Calculated properties

DFT-r2SCAN run on the coincidence interface of Mo(110) with Ti(0001), matched at 15:14 surface cells, rotated by 0.4°, Ti strained by 1.4% and -0.6% (remark: not checked against measurements; an idealized interface; the partner has distorted) finished: W_sep for cleavage within the Mo, interfacial Mo layer left on the interface = 5.77 J m-2
DFT-PBEsol run on the coincidence interface of Mo(110) with Ti-terminated TiN(111), matched at 14:13 surface cells, rotated by 0.8°, TiN strained by 0.2% and -2.7% (remark: not checked against measurements; an idealized interface) finished: W_sep for cleavage within the Mo, interfacial Mo layer left on the interface = 6.28 J m-2